First-principles data

Q: What does PBEsol on HSE06 geometries give for a defect pair of C at the N position and Ga at the Al position in wurtzite AlN (P6₃mc) (charge +1, spin 1, about C1 symmetry, nucleus: Al with 3 N at 1.85 Å and 1 C at 2.15 Å, 2.15 Å from the atom with the most spin)?
A: The quadrupole coupling eQVzz/h of ²⁷Al is 15.8 MHz and the net spin on the atom (in its Voronoi cell) is 0.067 electrons.

Task: estimate the r2SCAN on HSE06 geometries result for a defect pair of Mg at the Al position and Mg at the Al position in alpha-Al₂O₃ (charge -1, spin 1/2, about C1 symmetry, nucleus: Al with 6 O at 1.83 to 2.01 Å, 1.83 Å from the atom with the most spin).
Answer: quadrupole coupling eQVzz/h of ²⁷Al 3.08 MHz and net spin on the atom (in its Voronoi cell) -0.007 electrons